Calculated properties

- Fe at the Σ9 (114)[1-10] symmetric tilt grain boundary in bcc Mo, substituting for Mo 1.3 Å from the boundary plane, one solute atom per 0.84 nm²: r²SCAN (remark: this method missed its lab check) E$_{seg}$ vs. substitutional solute in bulk Mo (E$_{seg}$ < 0: segregation favored) -0.30 eV